crystal  system  theory  remark  net Bader charge of the adsorbate [e]  Δφ on adsorption [eV]  ω_max of the adsorbate (harmonic) [cm⁻¹]
MoOCl4 adsorbed on Si-precovered Mo(321) with 5.4 Si atoms per nm²  cell cross-section 1.11 nm^2  rev-vdW-DF2  it may split as it lands  -2.17  0.80  559
HCOOH(ad) on a Ru(0001) slab preloaded with 2.5 acac ligands per nm²  1.59 nm² cell, acac: acetylacetonate  rev-vdW-DF2  -  -0.60  -0.26  3112